| crystal | space group | case | theory | remark | result | measured |
|---|---|---|---|---|---|---|
| ordered MoS0.5Se1.5 | P-6m2 | biaxially strained by +1.5% in the (0001) plane, cell otherwise fixed | MS2 | - | hole eff. mass (directional harmonic avg.) 1.004 m_0 | - |
| ordered CaZr0.5Ti0.5O3 | Amm2 | - | GW (G0W0 from PBE) | - | computed band gap Eg 4.71 eV | - |
| 6H-SiC | - | initially P63mc, polymorph 2 | GFN1-xTB (tight binding) | - | computed lowest direct bandgap 2.961 eV | SiC (cubic, F-43m): smallest direct gap 6.0 eV (300 K) |
| Ca2TiSnO6 | P4/mmm | - | GGA-PBE | - | me* 0.64 m_0 | - |
| Mg2TiSiO6 | R3 | - | rigid-ion Morse (force field) | - | Voigt–Reuss–Hill shear modulus 79.06 GPa; modulus of elasticity (Hill average) 206.5 GPa; elastic stiffness constant C11 347.4 GPa; elastic stiffness constant C12 148.1 GPa; elastic stiffness constant C13 80.39 GPa; elastic stiffness constant C33 299.1 GPa | - |
| NaBaHfBiO6 | F-43m | -1.5% [110] uniaxial strain | r²SCAN | - | volume per atom 14.1 Å^3/atom | - |
| ScH3O3 | P6_3 | cell parameters taken from YH3O3 | LAK | - | computed band gap Eg 4.95 eV | - |
| IrCoSi2 | P2_1 | +1% [100] uniaxial strain | PET-OMat-S (machine-learned potential) | - | volume per atom 12.3 Å^3/atom | - |
| SnReSe4 | P3m1 | at 0.5 GPa | rev-vdW-DF2 | - | a-axis length 3.683 Å; c lattice constant 11.85 Å; mass per unit volume 7.407 g cm⁻³; average distance from each atom to its closest neighbor 2.628 Å | - |
| Cd3ZnPbSeTe4 | C222 | - | GGA-PBE | doubtful: the gap is so narrow that the bands may be inverted | hole eff. mass (directional harmonic avg.) 0.557 m_0 | - |
| ordered Hf0.5Zr0.5S0.5Se1.5 | P3m1 | - | PBE+D3(BJ) | - | computed band gap Eg 0.23 eV | - |
| Bi2Sb4Se6Te3 | - | ultrathin sheet, biaxial in-plane strain ε = -1.2% | GGA-PBE | - | hole eff. mass (directional harmonic avg.) 1.073 m_0; strain energy 2.089 meV per atom; mean in-plane stress (σxx + σyy)/2 (negative in compression) -0.961 N/m | - |
| Fe2CoPd | P4/mmm | (001)-plane biaxial strain: -1.5% | GGA-PBE | - | a-axis length 2.706 Å; c lattice constant 6.874 Å; mass per unit volume 9.140 g cm⁻³; average distance from each atom to its closest neighbor 2.516 Å; smallest first-neighbour distance of cobalt 2.456 Å; largest Co–ligand distance in the first coordination shell 2.706 Å | - |
| Lu2ScInN4 | I-4m2 | - | GGA-PBE | - | enthalpy of formation -1.46 eV per atom | - |
| TiGeSi | F222 | +1.5% [001] uniaxial strain | GGA-PBE | - | volume per atom 15.3 Å^3/atom | - |
| C40 CrSi2 | - | - | GGA-PBEsol | - | lowest zone-centre optic mode frequency (negative when imaginary) 205.3 cm⁻¹ | - |